| Crystal | Symmetry | Case | experiment | Functional | Remark | Result |
|---|---|---|---|---|---|---|
| Al₂Nb₃W₃ | R32 | - | - | DFT-r2SCAN | - | elastic stiffness coefficient c33 309.1 GPa; elastic stiffness coefficient c44 104.1 GPa; VRH Poisson's ratio 0.315; speed of sound (longitudinal, polycrystalline) 5.412 km s⁻¹; shear sound speed (polycrystalline) 2.814 km s⁻¹; θD from the mean sound velocity 369.7 K |
| CsCl-type cobalt aluminide | - | at a pressure of 12 GPa | - | DFT (LDA) | without LO-TO splitting | maximum zone-center phonon frequency (no LO-TO splitting) 380 1/cm |
| rock-salt strontium oxide | Fm-3m | - | shear modulus 58.1 GPa (298 K), Young's modulus 143 GPa (cubic, polycrystal, 293 K, isotropic average from single-crystal data), C11 160.1 GPa (rock salt, single crystal), C12 47 GPa, C44 59 GPa (cubic, single crystal, 300 K), Poisson's ratio 0.21 | DFT-PBEsol | - | arithmetic mean of the Voigt and Reuss shear moduli 59.71 GPa; polycrystalline Young's modulus (Hill) 147.9 GPa; elastic stiffness coefficient c11 184.7 GPa; elastic stiffness coefficient c12 48.96 GPa; elastic stiffness coefficient c44 54.82 GPa; VRH Poisson's ratio 0.238 |
| zinc-blende cadmium sulfide | F-43m | (111) biaxial strain, ε = -1.5% | - | PET-MAD-S 1.6 (machine-learned potential) | - | energy relative to the unstrained structure 3.162 meV/atom; average in-plane stress (tensile positive) -1.365 GPa |
| NaTl-type InNa | - | - | - | DFT-PBE | - | electronic DOS in a window of about ±0.2 eV centered on the Fermi energy 0.255 states/eV per atom; avg. Fermi velocity vF 7.460 10⁵ m/s |
| NbWGe4 | P4/mmm | - | - | DFT-PBE | - | heat of formation -0.06 eV/atom |
| WC-type zirconium monosulfide | - | - | - | DFT-PBEsol | - | elastic stiffness coefficient c33 301.6 GPa; elastic stiffness coefficient c44 145.2 GPa; VRH Poisson's ratio 0.245; speed of sound (longitudinal, polycrystalline) 6.881 km s⁻¹; shear sound speed (polycrystalline) 3.999 km s⁻¹; θD from the mean sound velocity 510.8 K |
| YPd2Si2 | I4/mmm | - | - | PBEsol+SOC | - | mean atomic volume 16.6 Å3/atom |